Calculated properties

According to HSE06, a defect pair of a C dopant on an O site and H in an interstitial position in monoclinic HfO2 (space group P2_1/c, monoclinic) (at the O site with 3 Hf neighbors (average distance 2.08 Å), spin moment 1 μB in the +2 charge state and 0 μB in the +1 charge state) (remark: it has rearranged away from the named sites; one charge is never the lowest (negative U); the host also self-traps holes; such barriers missed their lab check, and real ones can be far lower) has an E_b,p (classical, CC diagram, q = +1 before capture) of 0.39 eV and a Marcus barrier for hole capture in charge state +1 of 0.38 eV.
At the r²SCAN level, a C dopant on an O site in β-Ga2O3 (space group C2/m, monoclinic) (O site surrounded by 3 Ga atoms averaging 1.91 Å away, m_tot(q = +4) = 0 μB, m_tot(q = +3) = 1 μB, q = +4 not in its ground-state configuration) (remark: it has rearranged away from the named sites; one charge is never the lowest (negative U); an unsure charge correction; the host also self-traps holes; such barriers missed their lab check, and real ones can be far lower) shows an E_b,p (classical, CC diagram, q = +3 before capture) of 0.01 eV.